Simulation summary

Compound & Symmetry & Theory & Remark & Energy of mixing ΔE_mix (reference states: Li2O and Ag2O, both in space group P42/mnm) [meV/atom] \\
\hline
LiAgO & Cmmm, orthorhombic & MACE-MPA-0 (machine-learned potential) & doubtful: the cell and its end members may not have kept one structure & -47.94 \\